Computed values

Formula	Space group	System	Theory	⁶⁷Zn quadrupolar coupling constant CQ [MHz]	net spin within the atom's Voronoi cell [electrons]
zincite (ZnO)	-	In(Zn)–V(Zn), charge +1, spin 1, about Cs symmetry, nucleus: Zn with 4 O at 1.94 to 2.00 Å, 2.0 Å from the atom with the most spin, mean of 2 alike, the higher in isotropic coupling's size of 2 such	DD-PBE0 on HSE06 geometries	17.2	0.007
InGaZnO4	P2/m, no. 10	point defect Re(Ga), Ga and Zn ordered in rows, charge +3, spin 1/2, about Cs symmetry, nucleus: Zn with 4 O at 1.91 to 2.10 Å, 3.34 Å from the atom with the most spin, mean of 2 alike	DD-PBE0 on HSE06 geometries	19.9	0.001